Compound	Space group	Theory	ΔE_f [eV/atom]
TiNbNi	Ima2, no. 46	r²SCAN	-0.23
Sc5IrAl4	P4/mmm	r²SCAN	-0.61
Hg₂Tl₆Sb	P6̄2m, no. 189	r²SCAN	-0.02
ScZrCu₂Sn₂	P3m1, no. 156	r²SCAN	-0.50
Na2SrU2O7	I4/mmm	r2SCAN+U	-3.12
cubic YHO	F4̄3m, no. 216	r²SCAN	-2.50
LaCe₃O₄Se₃	Amm2, no. 38	r²SCAN	-3.07
Zr₃PdZn₃	Imm2, no. 44	r²SCAN	-0.37
Gd3CBr5	P-1	r2SCAN+rVV10	-1.79
NiPu₂HfS₅	Cmc2₁, no. 36	r²SCAN	-1.80
SrSnF₆	R3̄, no. 148	r²SCAN	-3.32
Ti₂Pt₈Ge	Immm, no. 71	r²SCAN	-0.71
C₁₃H₉ClCu₂N₄	P1̄, no. 2	r2SCAN+rVV10	0.01
Y₈CSe₃S₃	R3̄m, no. 166	r²SCAN	-1.83
Mg4IrCu3	P4/mmm	r²SCAN	-0.15
Pt₃Cu₄	Imm2, no. 44	r²SCAN	-0.11
La5Ni2Te	I4/mcm	r²SCAN	-0.56
SrScCu₁₀	Pmmm, no. 47	r²SCAN	-0.09
Rb₂SnI₆	Fm3̄m, no. 225	r2SCAN+rVV10	-1.00
La₆TeSe₃S₂	C2/m, no. 12	r2SCAN+rVV10	-2.23
NaGaTa(PO₄)₃	R3c, no. 161	r²SCAN	-2.55
Na₃LaSc₂Te₆	C2/m, no. 12	r2SCAN+rVV10	-1.47
NaPaI4	C2/m	r2SCAN+rVV10	-1.19
Cs2MgGeTe4	I-42m	r2SCAN+rVV10	-0.88